First-principles data

formula; space group; functional; result
ScCu4P2; P42/mnm; PET-OMat-S (machine-learned potential); ΔH_f -0.5 eV per atom
ordered ZrS0.4Se0.8Te0.8; P3m1; rev-vdW-DF2; V/N 26 Å3/atom